monoclinic Na4Cd4P2BiSb (space group Pm) was studied in vdW-DF3-opt1 (remark: doubtful: it includes the strain energy of another functional's geometry), where its formation energy equals -0.25 eV/atom.
Fe3C-type Pt3Si was studied in r2SCAN+SOC (remark: doubtful: it includes the strain energy of another functional's geometry), where its formation energy equals -0.48 eV/atom. Measurements on Pt3Si (phase not stated) find a formation enthalpy of -210.9 kJ/mol.
rhombohedral CaSn2 (space group R-3m) was studied in r2SCAN, where its formation energy equals -0.53 eV/atom.
Within HSE06, hexagonal Ta4AuSiC2 (space group P-6m2) (remark: doubtful: it includes the strain energy of another functional's geometry) is found to have a formation energy of -0.58 eV/atom.
orthorhombic Sr2Zn3O5 (space group Immm) was studied in PBEsol, where its formation energy equals -1.94 eV/atom.
Within HSE06, tetragonal La2Pt3AgSi4 (space group P-4m2) is found to have a formation energy of -1.08 eV/atom.
Within PET-OMat-S (machine-learned potential), trigonal HfTa3C2As2 (space group P3m1) is found to have a formation energy of -0.71 eV/atom.
Within BLYP, tetragonal ZrTiGe (space group I4/mmm) (remark: doubtful: it includes the strain energy of another functional's geometry) is found to have a formation energy of -0.60 eV/atom.
Within PBEsol, monoclinic Fe4Pt3Ni (space group C2/m) is found to have a formation energy of -0.16 eV/atom.
monoclinic Ag2InSe2S (space group Cc) was studied in PBEsol, where its formation energy equals -0.22 eV/atom.
Within r2SCAN, tetragonal RbNa2TaSe4 (space group I-42m) is found to have a formation energy of -1.23 eV/atom.
Pd3CuZn (space group Cmcm) was studied in GAM (remark: doubtful: it includes the strain energy of another functional's geometry), where its formation energy equals -0.32 eV/atom.
tetragonal TaCo2Ni (space group I-4m2) was studied in vdW-DF-cx (remark: doubtful: it includes the strain energy of another functional's geometry), where its formation energy equals -0.24 eV/atom.
Within r2SCAN, orthorhombic BaSrNi4Zn6 (space group Amm2) is found to have a formation energy of -0.25 eV/atom.
orthorhombic Cu3SbTe4 (space group Pmn21) was studied in PBEsol, where its formation energy equals 0.00 eV/atom.
Within r2SCAN+D3(BJ)-ATM, Ba2MgO3 (space group C2/c) is found to have a formation energy of -2.85 eV/atom.